DFT results

According to WC, Hf<sub>2</sub>Ti<sub>2</sub>NbN<sub>5</sub> (No. 8) has a mean density of states in a window of roughly ±0.2 eV centred on E<sub>F</sub> of 0.314 states/eV per atom.
According to r2SCAN+rVV10, face-centered cubic Pt has a mean density of states in a window of roughly ±0.2 eV centred on E<sub>F</sub> of 1.745 states/eV per atom and a mean magnitude of the group velocity on the Fermi surface of 4.370 10⁵ m/s.
At the GFN1-xTB (tight binding) level, CGeSi<sub>4</sub> (No. 44) (uniaxial strain ∥ [100]: +3%) shows a mean density of states in a window of roughly ±0.2 eV centred on E<sub>F</sub> of 0.042 states/eV per atom, an E(ε) − E(0) of 7.564 meV per atom and a longitudinal stress in uniaxial tension (+) or compression (−) of 4.391 GPa.
Experimentally, unstrained Fe0.5Ni0.5 (alloy, Fm-3m) has an ordered moment of 2.54 μB (single crystal, for Fe, 300 K, disordered, neutron scattering). According to r2SCAN meta-GGA, L10 NiFe ((001) biaxial strain, ε = -1%) has a mean density of states in a window of roughly ±0.2 eV centred on E<sub>F</sub> of 0.546 states/eV per atom, a mean magnitude of the group velocity on the Fermi surface of 5.439 10⁵ m/s, a near-E<sub>F</sub> spin polarization of -49.31 % and a max. atomic spin moment m<sub>s</sub> of 2.819 μB.
According to r2SCAN meta-GGA, TiB2 (P6/mmm) (on the lattice of HfB2) has a mean density of states in a window of roughly ±0.2 eV centred on E<sub>F</sub> of 0.149 states/eV per atom.
According to r2SCAN meta-GGA, Cr<sub>3</sub>MoAs<sub>4</sub> (No. 10) has a mean density of states in a window of roughly ±0.2 eV centred on E<sub>F</sub> of 0.518 states/eV per atom, a near-E<sub>F</sub> spin polarization of 27.34 % and a max. atomic spin moment m<sub>s</sub> of 2.834 μB.
According to r2SCAN meta-GGA, NaLiSn<sub>4</sub>As<sub>4</sub> (No. 10) ((001) biaxial strain, ε = -0.8%) has a mean density of states in a window of roughly ±0.2 eV centred on E<sub>F</sub> of 0.257 states/eV per atom, an E(ε) − E(0) of 1.197 meV per atom and a direction-averaged in-plane stress σ<sub>ip</sub> (positive for tension) of -1.001 GPa.
At the GGA-PBEsol level, SrCuNiAs<sub>2</sub> (No. 119) ((110) biaxial strain, ε = +0.75%) shows a mean density of states in a window of roughly ±0.2 eV centred on E<sub>F</sub> of 0.396 states/eV per atom, an E(ε) − E(0) of 0.534 meV per atom and a direction-averaged in-plane stress σ<sub>ip</sub> (positive for tension) of 0.748 GPa.
At the DFT-LDA level, PbSiC<sub>2</sub> (No. 25) (pressure: 1.5 GPa) shows a mean density of states in a window of roughly ±0.2 eV centred on E<sub>F</sub> of 0.292 states/eV per atom and a mean magnitude of the group velocity on the Fermi surface of 8.047 10⁵ m/s.
At the GGA-PBE level, V<sub>4</sub>P<sub>2</sub>O (No. 187) (pressure: 10 GPa) shows a mean density of states in a window of roughly ±0.2 eV centred on E<sub>F</sub> of 1.088 states/eV per atom.
According to GGA-PBEsol, VSiC<sub>2</sub> (No. 156) ((0001) biaxial strain, ε = -1.6%) has a mean density of states in a window of roughly ±0.2 eV centred on E<sub>F</sub> of 0.447 states/eV per atom, an E(ε) − E(0) of 7.547 meV per atom and a direction-averaged in-plane stress σ<sub>ip</sub> (positive for tension) of -6.933 GPa.
According to r2SCAN+rVV10, Nd<sub>2</sub>NiO<sub>4</sub> (No. 139) (pressure: 9 GPa) (remark: not the ground state; doubtful) has a mean density of states in a window of roughly ±0.2 eV centred on E<sub>F</sub> of 0.282 states/eV per atom and a near-E<sub>F</sub> spin polarization of 99.55 %.